{"compound": "decomposition of adsorbed SiH2N(C(CH3)(NCH3))(CH3) to adsorbed N,N'-dimethylacetamidinate and adsorbed SiH2 over Co(0001)", "system": "Me-amd: N,N'-dimethylacetamidinate", "method": "r²SCAN+rVV10//rev-vdW-DF2", "remark": "not checked against measurements", "reaction energy with each species adsorbed separately [eV]": 0.11}
{"compound": "Ti3SiC2", "space_group": "P6_3/mmc", "system": "Hf diffusion via vacancies, substituting for Si, as a complex with a vacant Si site", "method": "DFT (r2SCAN)", "remark": "this method missed its lab check; diffusion in real samples may be far faster", "diffusion activation energy at the equilibrium vacancy concentration, bulk Si reference [eV]": 3.21}
{"compound": "amorphous In-Zn-O with In:Zn = 1:3", "system": "Zn atom (bonded to 4 O; 3.70 Å from the defect) at an O vacancy holding one H (charge +1; as H on metal; the missing O was bonded to 1 In and 3 Zn; nearest metals Zn at 2.0 Å, Zn at 2.1 Å, In at 2.4 Å, Zn at 2.8 Å and Zn at 3.4 Å)", "method": "LAK on r²SCAN geometries", "remark": "such values missed their lab check; a learned potential made the glass", "C_Q(⁶⁷Zn) [MHz]": 13.0}
{"compound": "single Ni adatom on Si(100)-(2×1), with one OH and one H on each dimer, and every OH on the same side of the row", "method": "transition-state theory on HSE06//r²SCAN+rVV10 with r²SCAN+rVV10's prefactor", "remark": "the same calculation in r2SCAN+rVV10 missed its lab check on barriers; it lies within the top layers, so is no ordinary adatom; the saddle lies beneath the surface", "Γ_hop per path in the easiest direction at 25 °C [s⁻¹]": 2.6, "Γ_hop per path in the easiest direction at 100 °C [s⁻¹]": 750, "Γ_hop per path in the easiest direction at 250 °C [s⁻¹]": 470000, "Γ_hop per path in the easiest direction at 400 °C [s⁻¹]": 1.7e+07}
{"compound": "B substituting for Si at the metastable form of the coincidence interface of C54 TiSi2(001) with N-terminated TiN(111)", "system": "replacing Si 0.7 Å from the interface plane, one solute atom every 1.38 nm², surface cells coinciding 7:19, rotation angle 4.2°, TiN strained -3.1%/-3.6%, a-shortest, c-longest axis setting", "method": "DFT (r2SCAN)", "remark": "not checked against measurements; an idealized interface, with no sites tried inside the TiN; the clean interface may be only metastable; the solute relaxes over 1 Å off that site", "segregation energy from substitutional solution in the TiSi2 bulk (negative when the solute is bound) [eV]": -1.59}
{"compound": "the reaction Rh(EtCp)(cod)* → Rh(cod)* + (EtCp)* on Rh(211) precovered with 7.9 NH per nm²", "system": "1.78 nm² cell, cod: 1,5-cyclooctadiene", "method": "rev-vdW-DF2", "remark": "this method missed its lab check on clean surfaces' barriers; the clean surface was searched harder than the layer; only an estimate, as no saddle converged; it binds differently on the clean surface", "ΔΔE_TS (covered − clean, each vs. gas phase) [eV]": 2.91}
{"compound": "β-Si3N4(0001) with 6.0 NH2 and 6.0 NH per nm²", "system": "reaction N-H* + N-AlMe(OiPr)* → (N)2Al(OiPr)* + CH4 (later ligand exchange; following N-H* + AlMe2(OiPr) → N-AlMe(OiPr)* + CH4; the grafted Al is bonded to one N and two NH2 of the surface), 1.50 nm² cell", "method": "HSE06-D3(BJ)//r²SCAN+rVV10", "remark": "r2SCAN+rVV10 missed its lab check on barriers; a higher saddle may lie on the way; other bonds change too", "activation energy Ea [eV]": 1.03, "back-reaction barrier from the surface-bound products [eV]": 1.16}
{"compound": "C dangling bond back-bonded to three Si atoms near the interface of SiO2 on the polar (0001) and (000-1) faces of 4H-SiC", "system": "0.8 Å into the 4H-SiC from interface 2, the C face, (000-1), of 4H-SiC against SiO2, total charge +1, reaction: among the atoms of C-H + H in a bond of the channel, a step that breaks C-H and Si-H and forms C-H and C-Si", "method": "HSE06 + transition-state theory with a kT/h prefactor", "remark": "one path at one site in one model; a more direct path may be much lower; the products have a lower arrangement; this method missed its lab check", "decadic logarithm of the ZPVE-corrected rate constant of the reverse reaction in s⁻¹ at 125 °C": 3.9, "decadic logarithm of the ZPVE-corrected rate constant of the reverse reaction in s⁻¹ at 400 °C": 7.8}
{"compound": "AlN", "system": "(Li_Al–V_N) defect complex, charge +2, spin 1/2, about Cs symmetry, nucleus: N with 4 Al at 1.89 to 1.90 Å, 2.9 Å from the atom with the most spin, mean of 2 alike", "method": "DD-PBE0 on HSE06 geometries", "¹⁴N Fermi contact hyperfine constant [MHz]": 3.09, "¹⁴N anisotropic hyperfine constant b (A∥ = a + 2b) [MHz]": 2.78, "¹⁴N nuclear quadrupole coupling constant [MHz]": 0.32, "Voronoi spin population of the atom [electrons]": 0.048}
{"compound": "Ge", "system": "(Bi_Ge–H_i) defect complex, at the measured lattice, charge 0, C3v symmetry, atom: the defect's H, with 1 Ge as neighbours", "method": "DFT (r2SCAN)", "remark": "the cell may be too small", "on-site force constant along the stiffest axis (all other atoms fixed) [eV/Å²]": 12.1, "on-site force constant along the intermediate principal axis (all other atoms fixed) [eV/Å²]": 2.05, "lowest eigenvalue of the single-atom Hessian (all other atoms frozen) [eV/Å²]": 2.04, "EZP(H) − EZP(D) in the harmonic approximation [meV]": 60}
{"compound": "CdTe", "space_group": "F-43m", "system": "sheared along [1-10] on (110), cell otherwise free to relax", "method": "DFT (r2SCAN)", "true shear stress τ at γ = 1.4% [GPa]": 0.12, "true shear stress τ at γ = 3.5% [GPa]": 0.30, "true shear stress τ at γ = 7% [GPa]": 0.58, "true shear stress τ at γ = 10.5% [GPa]": 0.85, "true shear stress τ at γ = 14% [GPa]": 1.08, "true shear stress τ at γ = 17.5% [GPa]": 1.30}
{"compound": "free-standing rutile (P42/mnm) GeO2(001) slab with 10 cation layers", "system": "2×2 supercell, 8 H2O adsorbed on each surface per 78 Å² cell", "method": "r²SCAN+rVV10", "remark": "not checked against measurements; sensitive to the arrangement of H; the k-mesh can miss a band edge", "mean ionization potential (IP) of the top and bottom surfaces [eV]": 6.38, "average electron affinity (EA) of the top and bottom surfaces [eV]": 3.50, "calculated E_gap (counting any surface states) [eV]": 2.88}
{"compound": "HfO2(-111) (monoclinic, hydroxylated, 2.3 terminal OH nm⁻² + 2.3 bridging OH nm⁻²)", "system": "Ti atom (in C6H14O2Ti; bonded to 2 O, and to 3 O of the surface) of the adsorbed product of the step O-H* + O-Ti(OiPr)3* → (O)2Ti(OiPr)2* + iPrOH (earlier: Ti(OiPr)4 binds at O-H and loses OiPr as iPrOH), at a coverage of 0.76/nm²", "method": "HSE06 ΔSCF on r²SCAN+rVV10 geometries", "remark": "not checked against measurements; the product may have lower forms; less sure for a transition metal in a compound", "core-level Ti 2p3/2 binding-energy shift (relative to Ti bonded to 4 O in gaseous Ti(OiPr)4) [eV]": -0.12}
{"compound": "Mo3Si", "space_group": "Pm-3n", "system": "Au diffusion via vacancies, substituting for Mo, as a complex with a vacant Mo site", "method": "RPBE on r²SCAN geometries", "remark": "not checked against measurements", "vacancy–solute binding energy, positive for attraction [eV]": 1.67}
{"compound": "β-Ga2O3", "space_group": "C2/m", "system": "vanadium at the Ga position, 4-coordinate Ga site, mean Ga–O bond length 1.84 Å, spin-only moments 0 μB (charge +2) and 1 μB (charge +1), charge +1 in a higher-lying local minimum", "method": "DD-r²SCAN", "remark": "such values missed their lab check", "vertical photoluminescence energy for electron capture at charge +2 [eV]": 1.78, "vertical electron photoionization energy of the defect in charge state +1 [eV]": 4.55}
{"compound": "reaction Co(cyclo[C(CHCH3)CHCHCHCH])(EtCp)* → Co(EtCp)* + cyclo[C(CHCH3)CHCHCHCH]* on Co/Si-terminated CoSi2(110)", "method": "rev-vdW-DF2", "breaking Co-C bond distance at the TS [Å]": 2.64, "ν‡ (magnitude of the imaginary frequency, fixed slab) [cm^-1]": 161, "q_Bader(ads) at the TS [e]": -1.23, "ΔE_ZPE‡ for the forward reaction [eV]": -0.06}
{"compound": "Si0.5Ge0.5(100) fully covered by OH–Si–Ge–H dimers, with the adsorbates on alternating sides of the row", "system": "etch step (*GeH)(*Si)2Si(OH) + HCl(g) → (*GeH)(*Si)2SiCl + H2O(g) (HCl replacing OH), 1.22 nm² surface cell, reaction at Si breaking its 1.66 Å bond, initial-state bond distances 1.66 Å (O), 2.35 Å (Si), 2.36 Å (Si) and 2.47 Å (Ge)", "method": "HSE06-D3(BJ)//r²SCAN+rVV10", "remark": "not checked against measurements; one random arrangement of the alloy", "energy of adsorption before reaction (negative = favourable) [eV]": -0.47, "reaction energy from separated reactants to separated products [eV]": -0.33, "ΔE_rxn from isolated reactants to adsorbed products (before desorption) [eV]": -0.70, "E_des of the gaseous product [eV]": 0.37}
{"compound": "PtAl2", "space_group": "Fm-3m", "system": "free-standing (100) slab, 0.49 nm thick,, 3 atomic layers, symmetric Al termination", "method": "PBEsol on rescaled r²SCAN geometries", "remark": "this method missed its lab check on elements' work functions", "work function [eV]": 4.34}
{"compound": "alpha-Al2O3", "space_group": "R-3c", "system": "C on O's site next to Ge on Al's site, charge +1, C1 symmetry, local vibrational mode: the only one", "method": "DFT (r2SCAN)", "remark": "its lab check passed, but had no case like this; may lie within the host's longitudinal optical band", "harmonic isotopic shift Δν relative to ¹²C on ¹³C labeling of the defect's C atom [cm^-1]": -29.3}
{"compound": "cubic Y2O3", "space_group": "Ia-3", "system": "(V_Y–H_i) defect complex, charge -1, spin 1/2, on the Y site with 6 O at a mean 2.28 Å, about C1 symmetry, nucleus: Y with 6 O at 2.21 to 2.35 Å, 2.34 Å from the atom with the most spin", "method": "hybrid DFT (HSE06)", "remark": "this charge is never the stable one", "Voronoi spin population of the atom [electrons]": -0.007, "s-orbital spin population in the atom's PAW sphere [electrons]": -0.001, "site-projected net spin of p character (PAW sphere) [electrons]": -0.005, "d contribution to the site's PAW-sphere spin magnetisation [electrons]": -0.009}
{"compound": "In-Ga-Zn oxide (amorphous, 1:3:2 metal atomic ratio)", "system": "O atom (bonded to 2 Ga and 2 Zn; to 2 Ga and 1 Zn without the defect; 3.16 Å from the defect) at an O vacancy holding one H (charge +1; as H on metal; the missing O was bonded to 2 In, 1 Ga and 1 Zn; nearest metals In at 2.0 Å, Zn at 2.1 Å, In at 2.4 Å, Ga at 3.0 Å and Ga at 3.3 Å)", "method": "DFT (r2SCAN)", "remark": "such values missed their lab check; a learned potential made the glass; the sign means little, as η is near 1", "¹⁷O NMR quadrupolar coupling parameter C_Q [MHz]": -1.63, "EFG tensor asymmetry": 1}
{"compound": "α-cristobalite SiO2(101) with 4.9 single silanols per nm²", "system": "reaction O-H* + Al(acac)3 → O-Al(acac)2* + Hacac (first ligand exchange), 1.63 nm² cell", "method": "HSE06-D3(BJ)//r²SCAN+rVV10", "remark": "not checked against measurements", "pre-reaction adsorption energy (negative = energetically favorable) [eV]": -1.53, "reaction energy from separated reactants to separated products [eV]": -0.80, "E(adsorbed products before desorption) − E(separated reactants) [eV]": -1.43, "ΔE_des (gaseous product) [eV]": 0.62}
{"compound": "reaction Ti(N(CH3)2)4* → Ti(N(CH3)2)3* + N(CH3)2* on Si-terminated C54-TiSi2(111) precovered with 7.7 CH3 per nm²", "system": "periodic surface cell of 1.82 square nanometres", "method": "harmonic transition-state theory on RPBE//rev-vdW-DF2", "remark": "the surface itself rearranges; the barrier may be too high, as the path starts above the reactants' lowest state; the layer rearranges into a higher form than its reference, and a lower one may exist; may be too fast, as any rise to the separated fragments isn't counted; the reactant is unbound in this method, so this means little", "200 °C forward rate constant, log10(k/s⁻¹)": -29.9, "300 °C forward rate constant, log10(k/s⁻¹)": -22.9, "400 °C forward rate constant, log10(k/s⁻¹)": -18.1}
{"compound": "NiCl2* → NiCl* + Cl* over Ni-terminated δ-Ni2Si(100) (axes b < a < c) in the presence of 9.6 O per nm²", "system": "periodic surface cell of 1.05 square nanometres", "method": "harmonic transition-state theory on r²SCAN+rVV10//rev-vdW-DF2", "remark": "the same calculation in rev-vdW-DF2 missed its lab check on clean surfaces' barriers; the layer has a lower arrangement that the search missed; the barrier may be too high, as the path starts above the reactants' lowest state; the surface itself rearranges; the layer rearranges into a higher form than its reference, and a lower one may exist; may include a further rebuilding of the surface; the saddle is mainly another motion than the bond's breaking", "log10(reaction probability per collision from the gas) at 300 °C, site blocking by the layer ignored": 0.0}